Calculated properties

Os/Ru(0001) at +1.6% strain, 35 °C, 10 Pa by RPBE (remark: counted from water less hydrogen) -> energy of O* -0.17 eV
Pt/Rh(111) at +1% strain, 350 °C, 100 Pa by RPBE (remark: counted from water less hydrogen) -> energy of O* 1.95 eV
+2% strained Os(0001) at 100 Pa and 38 °C by RPBE (remark: counted from water less hydrogen) -> energy of O* -0.20 eV